{"compound": "α-quartz SiO2(10-10) with 7.6 vicinal silanols per nm²", "system": "band of the antisymmetric deformation of CH3 bonded to Si (6 modes per cell) at the reacting site after the step O-H* + SiMe3(NMe2) → O-SiMe3* + HNMe2, 1.3 nm² cell", "method": "DFT-PBEsol", "remark": "not checked against measurements; the product may have lower forms", "infrared intensity (per cell, field normal to the surface) [km/mol]": 10}
{"compound": "otherwise H-terminated Si(001)-2×1", "system": "band of the Si-Si stretch of SiH3 bonded to Si (mixed with the motion of the slab's own bonds; one mode per cell) at the reacting site after the step SiH3CH3(g) → SiH3* + CH3* (at the two atoms of one dimer (bare Si and bare Si)), 2.4 nm² cell", "method": "r²SCAN+rVV10", "remark": "not checked against measurements; the product may have lower forms", "infrared intensity (per cell, field normal to the surface) [km/mol]": 0.2}